Simulation summary

- diethylzinc (DEZ) adsorbed on the bare IrO2(110) surface, intact molecule, surface coverage 0.83 nm^-2: vdW-DF2 (remark: the thin slab distorts; at best metastable, as a reacted form is lower in r2SCAN+rVV10) shortest Zn_ads–O_surf bond distance 2.07 angstrom